DFT results

AlH(CH3)2 adsorbed on (110)-oriented, Al/Ni-terminated NiAl after prior adsorption of 8.5 CO per nm², simulation cell of 0.94 nm² in the surface plane; rev-vdW-DF2; total net Bader charge summed over the adsorbate atoms 0.11 e; change in surface work function after adsorption -0.24 eV; highest adsorbate normal-mode frequency (harmonic approximation) 3020 cm⁻¹
HfO2 on In2O3 (both amorphous), O atom (bonded to 1 H at 0.97 Å and 2 In at 2.17 to 2.18 Å; bonded to the added H; 5.6 Å into the amorphous In2O3 from the interface) at an O vacancy with added 2 H (charge +4; 2.1 Å into the amorphous In2O3 from the interface) in a stack; HSE06 ΔSCF (remark: atoms' shifts narrowly missed their lab check; one small model of the interface; the passivant doesn't stay bonded at the defect); XPS binding-energy shift of O 1s from the same atom's defect-free value 3.06 eV
4H-SiC [P63mc], Cl on C's site next to a vacancy of Si, 4H polytype, charge 0, spin 1/2, on the hexagonal site of C and the quasi-cubic site of Si, about C1 symmetry, nucleus: Cl with 3 Si at 2.26 to 2.28 Å, part of the defect, 3.02 Å from the atom with the most spin; PBEsol on HSE06 geometries; ³⁵Cl quadrupole coupling constant 15.9 MHz; spin-up minus spin-down electron count in the atom's Voronoi cell 0.014 electrons
F_O defect in amorphous InGaZnO4 with a low mass density of 5.53 g cm⁻³, O site with Ga–O = 1.90 Å and In–O = 2.25, 2.25, 2.32 Å before defect formation; HISS (remark: a learned potential made the glass; not checked against measurements; one site in one model); O vacancy filling energy relative to ½F2 (q = 0 empty, q = +1 filled, EF at the CBM, negative if exothermic) -3.14 eV; O vacancy filling energy relative to ½F2 (q = +2 empty, q = +1 filled, EF at the CBM, negative if exothermic) -4.47 eV
gaseous dimethylamine (HNMe2), N atom (bonded to H and 2 C), single molecule in vacuum; PBEsol ΔSCF on r2SCAN+rVV10 geometries; vacuum-referenced N 1s core-level binding energy calibrated against one experimental peak 404.96 eV; nitrogen 1s core-electron binding energy shift (ΔCEBE) from N bonded to 3 H in gaseous NH3 -0.56 eV
ZB indium arsenide, F substitutional on As, neutral, off-site F, vacancy–interstitial-like, defect concentration 1×10²⁰ cm⁻³; r2SCAN + T-matrix and Boltzmann transport (remark: this method missed its lab check; the host's gap nearly or wholly closes in this functional; rough, as a distortion around the defect is nearly unstable); κL (300 K, defect mass perturbation only) 21.8 W/(m·K); LTC at room temperature with the defect modelled solely by changes in interatomic force constants 8.31 W/(m·K)
OH- and H-passivated Si(100)-2×1 (one of each per dimer, OH lining one side of the row and H the other), Cl atom (in Cl2Hf; bonded to Hf; one of 2 alike) of the adsorbed product of the step O-H* + O-HfCl3* → (O)2HfCl2* + HCl (earlier: HfCl4 binds at O-H and loses Cl as HCl), areal coverage of 0.85 per square nanometer; r2SCAN on r2SCAN+rVV10 geometries (remark: the product may have lower forms); atoms-in-molecules (AIM) charge on Cl in the ground state -0.62 e; Q_Bader of Cl (final state, incl. core-hole charge) 0.11 e; adsorbate Bader electron gain in the core-hole state (overstates charge transfer) 0.24
the gas-phase ligand exchange BCl3 + SiH4 → BHCl2 + SiH3Cl; r2SCAN-D4//ωB97X-D3(BJ) (remark: not checked against measurements); Δ‡H at 298 K (singlet PES, referenced to separated reactants) 92.5 kJ/mol
gaseous Mo(CO)(CNMe), name: carbonyl(methyl isocyanide)molybdenum; ωB97M-V//ωB97X-D3(BJ) (remark: not checked against measurements; a ground state's spin is unsure; spin-contaminated); EA (vertical) 0.65 eV
hydroxylated α-cristobalite SiO2(101) (single silanols, 4.9 OH/nm²), C atom (in a molecule with no bond to the surface; bonded to 2 H, O and C) of intact adsorbed EtOH, areal coverage of 0.61 per square nanometer; r2SCAN+rVV10; C–H bond length 1.09 Å; C–O bond length 1.44 Å; bonded C–C distance 1.51 Å; perpendicular height above the outermost heavy atom of the adsorbate-free substrate 2.5 Å
model native oxide of Mo: a-MoO3, 4.1 OH nm⁻², reaction O-H* + MoCl5 → O-MoCl4* + HCl at a full inhibitor layer of butanethiol (bound by BuSH + OH* → C4H9S* + H2O; 4.1 per nm²), less one molecule per cell,, lateral cell area: 1.46 nm²; optB88-vdW//r2SCAN+rVV10 (remark: not checked against measurements; one patch of a glass that a learned potential made); E(separated products) − E(separated reactants) -0.31 eV
HfF4(100) surface, reaction Hf* + 4 F* + 3 Zn(C2H5)2(g) → Hf vacancy + HfF(C2H5)3(g) + 3 ZnF(C2H5)(g) at a top Hf atom (originally bonded to 6 F), lateral cell area of 1.52 nm²; rev-vdW-DF2//r2SCAN+rVV10 (remark: r2SCAN+rVV10 missed its lab check on which materials etch); overall reaction energy per atom removed 6.18 eV
PtAl2 [Fm-3m], Al vacancy; RPBE (remark: the same calculation in r2SCAN missed its lab check on diffusion in compounds); migration energy ΔEm 0.91 eV; activation energy for diffusion (formation + migration), stoichiometric crystal at 300 °C 2.70 eV
monolayer MoS2 with an adsorbed Ta_5 cluster, lowest-lying isomer found, unreacted with the support; PBEsol (remark: the same calculation in r2SCAN+rVV10 missed its lab check; a much lower form may have been missed; rests on an intact structure that is metastable against reacting with the surface); fragmentation energy into adsorbed clusters of 3 and 2 atoms 4.85 eV
HF adsorbed on β-Si3N4(0001) with 6.0 Cl and 6.0 NH per nm², coverage 0.67 per nm², intact; r2SCAN+rVV10 (remark: not checked against measurements; at best metastable, as a reacted form is lower in r2SCAN+rVV10); adsorption energy (negative if bound) -0.19 eV
the reaction NH3* → NH2* + H* on Cu(111); harmonic transition-state theory on rev-vdW-DF2 (remark: this method missed its lab check on barriers); log10 kf(200 °C) in s⁻¹ -2.7; log10 kf(300 °C) in s⁻¹ -0.1; log10 kf(400 °C) in s⁻¹ 1.8; lg(k_rev/s⁻¹) at 300 °C, site-normalised, unit coverages 4.8; log10 of the reactive sticking probability at 300 °C -9.8
bare tungsten(110), MoCl5 adsorbed on a full inhibitor layer of hexafluoroacetylacetone (enol) (bound by Hhfac → C5HO2F6* + ½ H2; 2.0 per nm²), less one molecule per cell,, lateral cell area: 1.48 nm²; rev-vdW-DF2//r2SCAN+rVV10 (remark: not checked against measurements); adsorption energy of the intact molecule, negative when bound -5.19 eV
bimolecular oxidative-addition reaction between RhCl3(g) and NH3(g) producing RhH(NH2)Cl3(g); ωB97X-D3(BJ) (remark: a ground state's spin is unsure); entropy of activation at 298 K and 1 bar relative to the separated reactants on the triplet path -144.6 J/(mol K); zero-point correction to the triplet barrier height measured from the separated reactants -4.6 kJ/mol
gaseous AlMe2(iPr), name: isopropyldimethylaluminium; ωB97M-V//ωB97X-D3(BJ); C 2p weight in the hole orbital created by vertical ionization 69 %; H 1s weight in the hole orbital created by vertical ionization 16 %; Al 3p weight in the hole orbital created by vertical ionization 9 %; r.m.s. radius of the orbital that loses an electron on vertical ionisation 2.0 Å
dissociative ionization of gas-phase SOBr by electron impact to give SO⁺ + Br + 2e⁻; CCSD(T)//ωB97X-D3(BJ) (remark: not checked against measurements); thermochemical threshold Eth(0 K) 11.97 eV
the gas-phase reaction Al(CH3CH(CH2)CH3)Br2 → AlHBr2 + CH3C(CH2)CH3; r2SCAN+rVV10//PBE0-D3(BJ) (remark: the same calculation in ωB97M-V missed its lab check); ΔrH(298 K) 117.9 kJ/mol
IrF6 + H → IrF5 + HF reaction with all species adsorbed on Ir(111); optB88-vdW//rev-vdW-DF2 (remark: this method puts whole depositions too far uphill); reaction energy at infinite separation of the adsorbed species -0.56 eV
polar orthorhombic (Pca21) ZrO2 with Ca on 3.12% of the cation sites and Ta on 6.25% of the cation sites, stress-free, one quasi-random Zr29Ta2CaO64 cell, lowest unconstrained path found for polarization reversal in 32 formula units; LDA (remark: not checked against measurements); polarisation switching barrier 29.9 meV per formula unit
a-Al2O3 with an OH site density of 7.2 sites/nm², reaction OH* + AcOH → OAc* + H2O (AcOH = acetic acid), lateral cell area: 1.11 nm²; r2SCAN+rVV10 (remark: this method missed its lab check on barriers; one patch of a glass that a learned potential made; the slab has a lower form); transition-state energy relative to the separated reactants -0.90 eV
Ge–In pair (neutral atoms, isolated), lowest state identified, spin-unrestricted SCF; scalar-relativistic CCSD(T) (remark: unlike r2SCAN's); Nα − Nβ at R = 2 Å 1
amorphous In-Ga oxide (In:Ga = 3:1), O atom (bonded to 1 In and 2 Ga; 2.72 Å from the defect) at interstitial H (charge -1; as H on metal; nearest metals Ga at 1.5 Å, Ga at 3.0 Å, In at 3.0 Å, Ga at 3.1 Å and Ga at 3.2 Å); r2SCAN (remark: not checked against measurements; a learned potential made the glass; usually not the lowest form at this charge; without the cell's charged background, about 0.2 eV higher per unit of positive charge; with the core hole its sign may differ); O 1s binding energy shift without final-state effects, relative to the O average in the defect-free film 0.31 eV; initial-state contribution to the O 1s binding energy shift, referenced to the same atom with no defect present -0.04 eV
aqueous H2O2 + Hf(OH)3(OHf(OH)3) reaction that gives Hf(OH)3(OOH) + Hf(OH)4, un-ionized molecules at 1 M in pure water, without explicit solvation; DLPNO-CCSD(T)/CBS//B3LYP-D4 plus ωB97M-V/SMD solvation (remark: checked against only a few measurements); change in Gibbs energy on reaction at 25 °C 5.5 kJ/mol
an adlayer of Al(CH3) on Al/Sc-terminated Al3Sc(111), 1.16 nm² cell; rev-vdW-DF2; work function for an areal density of 8.6 adsorbates per nm² 4.25 eV; layer-averaged Bader charge of the adsorbates at a surface density of 8.6 nm⁻² -0.14 e; work function for an areal density of 10.3 adsorbates per nm² 4.35 eV; layer-averaged Bader charge of the adsorbates at a surface density of 10.3 nm⁻² -0.15 e
Ne–Ni pair (neutral atoms, isolated), lowest electronic state found, relative to the separated-atom limit; scalar-relativistic r2SCAN (remark: not checked against measurements); energy relative to the separated atoms at R = 0.45 Å 745.3 eV; energy relative to the separated atoms at R = 0.5 Å 536.3 eV; energy relative to the separated atoms at R = 0.6 Å 297.7 eV; energy relative to the separated atoms at R = 0.7 Å 177.4 eV; energy relative to the separated atoms at R = 0.8 Å 109.4 eV; energy relative to the separated atoms at R = 0.9 Å 67.13 eV
gas-phase dissociative electron attachment e⁻ + SiMe2(tBu) → SiMe2⁻ + tBu; CCSD(T)//ωB97X-D3(BJ) (remark: not checked against measurements); thermochemical threshold Eth(0 K) 1.87 eV
cleavage of hydrogen from surface-bound CHCCHC, with CHCCC and H both staying adsorbed, on θ-CuAl2(001) terminated by aluminum; rev-vdW-DF2 (remark: this method missed its lab check; the surface itself rearranges); forward activation barrier from the adsorbed reactant 1.17 eV
wurtzite Al0.67Sc0.33N with Y on 2.08% of the cation sites, stress-free, one quasi-random Al31Sc16YN48 cell, lowest unconstrained path found for polarization reversal in 48 formula units; r2SCAN+rVV10; transition-state cell volume normalised by the number of cation sites 23.59 Å³; transition-state c/a ratio 1.522; calculated band-gap energy (at the transition state) 3.1 eV